{"formula": "SnSi2CGe2", "sg": "P3m1", "case": "Bi substituting for Ge (3-fold site), under -2% of biaxial strain in the (0001) plane (on the ordered crystal's own axes), 1 in 8", "xc": "DFT (r2SCAN)", "calculated energy gap between occupied and unoccupied states [eV]": 0.000}
{"formula": "TaNbP2", "sg": "Cm", "case": "neutral H interstitial, 24-atom cell", "xc": "DFT-PBE", "calculated energy gap between occupied and unoccupied states [eV]": 0.000}
{"formula": "Ga₃As₂Sb", "sg": "I-4m2, tetragonal", "xc": "PW91", "calculated energy gap between occupied and unoccupied states [eV]": 0.000}
{"formula": "alpha-aluminum(III) oxide", "sg": "R-3c, rhombohedral", "case": "vanadium replacing aluminum, site fraction 1/16", "xc": "mBJ", "calculated energy gap between occupied and unoccupied states [eV]": 3.361}
{"formula": "zinc-blende HgSe", "sg": "F-43m", "xc": "revTPSS", "calculated energy gap between occupied and unoccupied states [eV]": 0.000}
{"formula": "MgZnO₂", "sg": "R3m, rhombohedral", "case": "point defect Mn_{Zn}, site fraction 1/7", "xc": "HSE03", "calculated energy gap between occupied and unoccupied states [eV]": 2.129, "net spin magnetisation per cell [Bohr magnetons]": 5, "highest spin magnetic moment among all atomic sites [Bohr magnetons]": 4.477}
{"formula": "InGaAlSb3", "sg": "P1", "case": "neutral Al vacancy (site 1 of 2), 24-atom cell", "xc": "DFT-PBE", "calculated energy gap between occupied and unoccupied states [eV]": 0.000}
{"formula": "laitakarite (Bi₄Se₃)", "case": "neutral point defect v_{Se} (3-fold site), biaxial ε∥ = +0.8% on (0001), 28 atoms/cell", "xc": "optB88-vdW", "calculated energy gap between occupied and unoccupied states [eV]": 0.087}
{"formula": "SiGe₇", "sg": "Pmm2, orthorhombic", "case": "neutral point defect v_{Ge} (site 2 of 5), 32-atom simulation cell", "xc": "DFT-PBE", "calculated energy gap between occupied and unoccupied states [eV]": 0.000}
{"formula": "SnGe3Si2N8", "sg": "Pm", "case": "neutral N vacancy (site 8 of 8), 28-atom cell", "xc": "DFT (LDA)", "calculated energy gap between occupied and unoccupied states [eV]": 0.000}
{"formula": "In₄N₃P", "sg": "Pmm2, orthorhombic", "case": "point defect Hg_{In} (next to 4 N), 12.5% Hg-doped", "xc": "r2SCAN+D4", "calculated energy gap between occupied and unoccupied states [eV]": 0.000}
{"formula": "Hg2SSe", "sg": "P3m1", "case": "neutral Hg vacancy (next to 1 S and 3 Se), 36-atom cell", "xc": "WC", "calculated energy gap between occupied and unoccupied states [eV]": 0.000}